H-decorated V_O near the interface between Al2O3 and GaN(0001), depth 1.1 Å in a-Al2O3 from interface 2 with the N face (000-1) of GaN by HSE06 (remark: one site in one model; the defect moves or rebonds away from this site; a lower structure may be missing; the passivant doesn't stay bonded at the defect; includes a wider rearrangement of the stack; its depth differs with its charge; not checked against measurements) → binding energy (positive if bound) relative to a free H atom (charge +2 before and after) -0.39 eV
an N vacancy with added H near the interface of Si3N4 on Si(001), 0.3 Å into the amorphous Si3N4 from interface 1 by r²SCAN (remark: one site in one model; the carrier is trapped on other atoms nearby; the defect moves or rebonds away from this site; includes a wider rearrangement of the stack; its depth differs with its charge; not checked against measurements) → binding energy (positive if bound) relative to a free H atom (charge 0 before and after) 4.72 eV
Ge dangling bond with three O back-bonds plus an added H atom near the interface between GeO2 and Ge(110), depth in a-GeO2 = 2.0 Å, relative to interface 2 by HISS (remark: one site in one model; a lower structure may be missing; not checked against measurements) → binding energy (positive if bound) relative to a free H atom (charge 0 before and after) 3.59 eV, binding energy (positive if bound) relative to a free H atom (Fermi level at the VBM of Ge) 3.59 eV, binding energy (positive if bound) relative to a free H atom (Fermi level at mid-gap of Ge) 3.59 eV, binding energy (positive if bound) relative to a free H atom (Fermi level at the CBM of Ge) 3.50 eV
N vacancy plus H close to the interface between Si3N4 and a polar face of GaN, Ga-face GaN(0001)/Si3N4, interface no. 1, 3.9 Å on the GaN side by HSE06 (remark: one site in one model; not checked against measurements) → binding energy (positive if bound) relative to a free H atom (charge +1 before and after) 1.39 eV, binding energy (positive if bound) relative to a free H atom (charge 0 before and after) 2.41 eV, binding energy (positive if bound) relative to a free H atom (charge -1 before and after) 1.80 eV, binding energy (positive if bound) relative to a free H atom (Fermi level at the CBM of GaN) 2.31 eV
defect complex of C_O and H near the interface of amorphous HfO2 on amorphous InGaZnO4, depth in a-InGaZnO4 = 1.0 Å, relative to interface 2 by HISS (remark: one site in one model; includes a wider rearrangement of the stack; not checked against measurements) → binding energy (positive if bound) relative to a free H atom (charge +3 before and after) 3.83 eV, binding energy (positive if bound) relative to a free H atom (charge +2 before and after) 2.92 eV, binding energy (positive if bound) relative to a free H atom (charge +1 before and after) 3.59 eV
near-interface V_Ga-H defect in an Al2SiO5/GaN(0001) stack, Ga-face GaN(0001)/Al2SiO5, interface no. 1, 3.5 Å on the GaN side by r²SCAN (remark: one site in one model; includes a wider rearrangement of the stack; a broken-symmetry spin state; not checked against measurements) → binding energy (positive if bound) relative to a free H atom (charge +1 before and after) 3.61 eV
C-for-O substitution with extra H near the interface of a-SiO2 capping a-InGaZnO4 (model 2), depth in a-InGaZnO4 = 1.9 Å, relative to interface 1 by HISS (remark: one site in one model; includes a wider rearrangement of the stack; an unsure charge correction; not checked against measurements) → binding energy (positive if bound) relative to a free H atom (charge +4 before and after) 1.04 eV
defect complex of N_O and H near the interface of amorphous Al2O3 on amorphous InGaZnO4, depth in a-InGaZnO4 = 6.6 Å, relative to interface 2 by r²SCAN (remark: one site in one model; includes a wider rearrangement of the stack; an unsure charge correction; its depth differs with its charge; not checked against measurements) → binding energy (positive if bound) relative to a free H atom (charge +2 before and after) 4.47 eV
O vacancy with added H near the amorphous Hf0.5Zr0.5O2/amorphous SiO2 interface, depth in a-Hf0.5Zr0.5O2 = 1.2 Å, relative to interface 1 by HSE06 (remark: one site in one model; a nearby site is lower; a lower state of another sort isn't counted; a lower structure may be missing; the passivant doesn't stay bonded at the defect; includes a wider rearrangement of the stack; not checked against measurements) → binding energy (positive if bound) relative to a free H atom (Fermi level at the VBM of amorphous Hf0.5Zr0.5O2) 5.83 eV, binding energy (positive if bound) relative to a free H atom (Fermi level at mid-gap of amorphous Hf0.5Zr0.5O2) 3.17 eV
two-Si-coordinated N dangling bond with extra H near the interface of Si3N4 and the polar faces of Al0.25Ga0.75N, depth 4.6 Å in a-Si3N4 from interface 2 with the N face (000-1) of Al0.25Ga0.75N by HSE06 (remark: one site in one model; a lower structure may be missing; not checked against measurements) → binding energy (positive if bound) relative to a free H atom (charge 0 before and after) 4.74 eV, binding energy (positive if bound) relative to a free H atom (Fermi level at mid-gap of Al0.25Ga0.75N) 4.47 eV, binding energy (positive if bound) relative to a free H atom (Fermi level at the CBM of Al0.25Ga0.75N) 2.61 eV
C on Si's site with added H near the interface of nitrided SiO2 on the polar faces of 4H-SiC, nitrided SiO2/4H-SiC interface 1 (Si face, (0001)), 0.7 Å into the 4H-SiC by r²SCAN (remark: one site in one model; not checked against measurements) → binding energy (positive if bound) relative to a free H atom (charge -1 before and after) 3.49 eV, binding energy (positive if bound) relative to a free H atom (Fermi level at the CBM of 4H-SiC) 3.49 eV
H-decorated As vacancy near the Al2O3 interface on the As-terminated In0.5Ga0.5As(001) surface, distance from interface 1 1.1 Å, within In0.5Ga0.5As, upper (001) face ending in As and adjoining Al2O3 by HSE06 (remark: one site in one model; its depth differs with its charge; not checked against measurements) → binding energy (positive if bound) relative to a free H atom (charge 0 before and after) 2.49 eV
H-decorated As vacancy near the interface of In0.5Ga0.5As grown pseudomorphically on InP(001), 0.8 Å from interface 1 on the In0.5Ga0.5As side by HSE06 (remark: one site in one model; its depth differs with its charge; not checked against measurements) → binding energy (positive if bound) relative to a free H atom (charge +2 before and after) 2.94 eV, binding energy (positive if bound) relative to a free H atom (Fermi level at the VBM of In0.5Ga0.5As) 2.44 eV
an O vacancy with added H near the interface of amorphous HfO2 on monolayer MoS2, 1.1 Å into the amorphous HfO2 from interface 1 by HISS (remark: one site in one model; the defect moves or rebonds away from this site; a lower structure may be missing; the passivant doesn't stay bonded at the defect; includes a wider rearrangement of the stack; not checked against measurements) → binding energy (positive if bound) relative to a free H atom (charge +2 before and after) -1.88 eV, binding energy (positive if bound) relative to a free H atom (Fermi level at the VBM of monolayer MoS2) 4.72 eV, binding energy (positive if bound) relative to a free H atom (Fermi level at mid-gap of monolayer MoS2) 3.64 eV, binding energy (positive if bound) relative to a free H atom (Fermi level at the CBM of monolayer MoS2) 2.57 eV
defect complex of N_O and H near the interface of amorphous HfO2 on amorphous In3GaZn2O8, depth in a-In3GaZn2O8 = 0.5 Å, relative to interface 1 by r²SCAN (remark: one site in one model; includes a wider rearrangement of the stack; its depth differs with its charge; the passivant doesn't stay bonded at the defect; a nearby site is lower; a lower state of another sort isn't counted; not checked against measurements) → binding energy (positive if bound) relative to a free H atom (charge +4 before and after) 3.60 eV
H-decorated B_Si near the interface of SiO2 on Si(001), interface model 2, 2.8 Å from interface 1 on the Si side by HISS (remark: one site in one model; includes a wider rearrangement of the stack; not checked against measurements) → binding energy (positive if bound) relative to a free H atom (charge -1 before and after) 1.61 eV, binding energy (positive if bound) relative to a free H atom (Fermi level at the VBM of Si) 2.75 eV, binding energy (positive if bound) relative to a free H atom (Fermi level at mid-gap of Si) 2.05 eV, binding energy (positive if bound) relative to a free H atom (Fermi level at the CBM of Si) 1.61 eV
an O vacancy with added H near the interface of Si4O5N2 on Si(001), 1.5 Å into the amorphous Si4O5N2 from interface 1 by r²SCAN (remark: one site in one model; the passivant doesn't stay bonded at the defect; its rebonding leaves an atom further out short of a bond; not checked against measurements) → binding energy (positive if bound) relative to a free H atom (charge 0 before and after) 1.31 eV
O vacancy with added H near the amorphous HfO2/amorphous Al2O3 interface, depth in a-Al2O3 = 5.0 Å, relative to interface 1 by HISS (remark: one site in one model; the defect moves or rebonds away from this site; an unsure charge correction; a lower structure may be missing; the passivant doesn't stay bonded at the defect; not checked against measurements) → binding energy (positive if bound) relative to a free H atom (charge +2 before and after) -0.95 eV
•In≡As2O dangling bond with an added H, near the Al2O3/InAs(001) interface with In termination, in InAs, 0.5 Å from the lower cation-terminated InAs(001)/Al2O3 interface (no. 2) by HISS (remark: one site in one model; a nearby site is lower; a lower state of another sort isn't counted; a lower structure may be missing; not checked against measurements) → binding energy (positive if bound) relative to a free H atom (Fermi level at the VBM of InAs) 1.41 eV, binding energy (positive if bound) relative to a free H atom (Fermi level at mid-gap of InAs) 1.69 eV, binding energy (positive if bound) relative to a free H atom (Fermi level at the CBM of InAs) 1.96 eV
In on Si's site with added H near the interface of SiO2 on Si0.75Ge0.25(001) strained to Si, 3.5 Å into the Si0.75Ge0.25 from interface 1 by HISS (remark: one site in one model; not checked against measurements) → binding energy (positive if bound) relative to a free H atom (charge 0 before and after) 2.47 eV, binding energy (positive if bound) relative to a free H atom (Fermi level at the VBM of Si0.75Ge0.25) 2.47 eV, binding energy (positive if bound) relative to a free H atom (Fermi level at mid-gap of Si0.75Ge0.25) 1.90 eV, binding energy (positive if bound) relative to a free H atom (Fermi level at the CBM of Si0.75Ge0.25) 1.31 eV
an O dangling bond (backed by one Al and one H) with added H near the interface of amorphous Al2O3 on monolayer WSe2, 0.8 Å into the amorphous Al2O3 from interface 2 by HSE06+D3(BJ) (remark: one site in one model; a lower structure may be missing; not checked against measurements) → binding energy (positive if bound) relative to a free H atom (Fermi level at the VBM of monolayer WSe2) 4.19 eV, binding energy (positive if bound) relative to a free H atom (Fermi level at mid-gap of monolayer WSe2) 3.32 eV, binding energy (positive if bound) relative to a free H atom (Fermi level at the CBM of monolayer WSe2) 2.44 eV
Mg on Ga's site with added H near the interface of Al2O3 on Al0.25Ga0.75N(0001), Ga-face Al0.25Ga0.75N(0001)/Al2O3, interface no. 1, 3.5 Å on the Al0.25Ga0.75N side by HISS (remark: one site in one model; its depth differs with its charge; not checked against measurements) → binding energy (positive if bound) relative to a free H atom (charge 0 before and after) 3.98 eV, binding energy (positive if bound) relative to a free H atom (Fermi level at the VBM of Al0.25Ga0.75N) 3.43 eV, binding energy (positive if bound) relative to a free H atom (Fermi level at mid-gap of Al0.25Ga0.75N) 2.64 eV, binding energy (positive if bound) relative to a free H atom (Fermi level at the CBM of Al0.25Ga0.75N) 0.34 eV
defect complex of C_O and H near the interface of amorphous Al2O3 on amorphous InGa3Zn2O8, depth in a-InGa3Zn2O8 = 1.0 Å, relative to interface 1 by HISS (remark: one site in one model; includes a wider rearrangement of the stack; not checked against measurements) → binding energy (positive if bound) relative to a free H atom (charge 0 before and after) 2.84 eV, binding energy (positive if bound) relative to a free H atom (Fermi level at the CBM of amorphous InGa3Zn2O8) 3.92 eV
substitutional N on the Si site with added H near the HfO2/Si(001) interface, 1.8 Å into the silicon from its upper (001) interface with HfO2 (interface 1) by HISS (remark: one site in one model; includes a wider rearrangement of the stack; its rebonding leaves an atom further out short of a bond; its depth differs with its charge; not checked against measurements) → binding energy (positive if bound) relative to a free H atom (charge -2 before and after) 4.46 eV
O vacancy with added H near the interface of amorphous Al2O3 on SnO(001), depth in a-Al2O3 = 1.1 Å, relative to interface 1 by r2SCAN+rVV10 (remark: one site in one model; not checked against measurements) → binding energy (positive if bound) relative to a free H atom (charge 0 before and after) 2.31 eV
defect complex of N_O and H near the interface of amorphous Al2O3 on amorphous InGaZn4O7, depth in a-Al2O3 = 0.3 Å, relative to interface 1 by HSE06 (remark: one site in one model; not checked against measurements) → binding energy (positive if bound) relative to a free H atom (charge +1 before and after) 4.14 eV, binding energy (positive if bound) relative to a free H atom (charge -1 before and after) -0.07 eV, binding energy (positive if bound) relative to a free H atom (Fermi level at the CBM of amorphous InGaZn4O7) 3.28 eV
defect complex of C_O and H near the interface of amorphous HfO2 on amorphous InGaZn4O7, depth in a-HfO2 = 0.2 Å, relative to interface 1 by HISS (remark: one site in one model; its depth differs with its charge; not checked against measurements) → binding energy (positive if bound) relative to a free H atom (charge -1 before and after) 3.80 eV
an O vacancy with added H near the interface of amorphous La2O3 on amorphous SiO2, 2.4 Å into the amorphous La2O3 from interface 1 by HISS (remark: one site in one model; includes a wider rearrangement of the stack; not checked against measurements) → binding energy (positive if bound) relative to a free H atom (charge -1 before and after) 3.37 eV